{"compound": "Cr₄Sn₃BP₈O₃₂", "space_group": "Cm, no. 8", "method": "r²SCAN+U", "remark": "the magnetic order is undecided", "largest local moment [Bohr magnetons]": 3.07, "magnetization [T]": 0.31, "FM stabilisation energy against the most favourable competing order [meV per magnetic atom]": 0.0}
{"compound": "W₈NiZn₁₅O₃₂", "space_group": "P1, no. 1", "method": "r²SCAN+U", "largest local moment [Bohr magnetons]": 1.57, "magnetization [T]": 0.00, "FM stabilisation energy against the most favourable competing order [meV per magnetic atom]": -2}
{"compound": "D022 VPd3", "space_group": "I4/mmm", "method": "DFT (r2SCAN)", "largest local moment [Bohr magnetons]": 1.67, "magnetization [T]": 0.00, "magnitude of the spin polarization at the Fermi level [%]": 0.00, "FM stabilisation energy against the most favourable competing order [meV per magnetic atom]": -82}
{"compound": "WRh₇Se₃₆Cl₂₄", "space_group": "P1, no. 1", "method": "r²SCAN+rVV10", "remark": "the magnetic order is undecided", "largest local moment [Bohr magnetons]": 1.30, "magnetization [T]": 0.02, "FM stabilisation energy against the most favourable competing order [meV per magnetic atom]": 0.0}
{"compound": "FeMn₄Si₃", "space_group": "P3̄1m, no. 162", "method": "DFT (r2SCAN)", "largest local moment [Bohr magnetons]": 3.22, "magnetization [T]": 1.59, "magnitude of the spin polarization at the Fermi level [%]": 30, "FM stabilisation energy against the most favourable competing order [meV per magnetic atom]": 105}
{"compound": "inverse spinel nickel aluminate", "space_group": "Imma, no. 74", "method": "r²SCAN+U+rVV10", "largest local moment [Bohr magnetons]": 1.67, "magnetization [T]": 0.00, "FM stabilisation energy against the most favourable competing order [meV per magnetic atom]": -7}
{"compound": "RuCu₇Y₂₄O₄₈", "space_group": "P1, no. 1", "method": "r²SCAN+U", "remark": "the magnetic order is undecided", "largest local moment [Bohr magnetons]": 1.98, "magnetization [T]": 0.06, "FM stabilisation energy against the most favourable competing order [meV per magnetic atom]": 0.0}
{"compound": "MoMgLa₂O₆", "space_group": "P1̄, no. 2", "method": "DFT (r2SCAN)", "largest local moment [Bohr magnetons]": 0.99, "magnetization [T]": 0.00, "FM stabilisation energy against the most favourable competing order [meV per magnetic atom]": -9}
{"compound": "CoHPO3·H2O", "space_group": "Pca21", "method": "r²SCAN+rVV10", "largest local moment [Bohr magnetons]": 2.59, "magnetization [T]": 0.00, "FM stabilisation energy against the most favourable competing order [meV per magnetic atom]": -2}
{"compound": "IrFe₂B₂", "space_group": "P4/mbm, no. 127", "method": "DFT (r2SCAN)", "largest local moment [Bohr magnetons]": 2.70, "magnetization [T]": 0.00, "magnitude of the spin polarization at the Fermi level [%]": 0.00, "FM stabilisation energy against the most favourable competing order [meV per magnetic atom]": -27}
{"compound": "Ta₁₅RuAg₁₆O₄₈", "space_group": "R3̄, no. 148", "method": "DFT (r2SCAN)", "largest local moment [Bohr magnetons]": 1.46, "magnetization [T]": 0.00, "FM stabilisation energy against the most favourable competing order [meV per magnetic atom]": -4}
{"compound": "Ba2Sr6Ag", "space_group": "Fm-3m", "method": "r²SCAN+rVV10", "largest local moment [Bohr magnetons]": 0.10, "magnetization [T]": 0.01, "magnitude of the spin polarization at the Fermi level [%]": 3}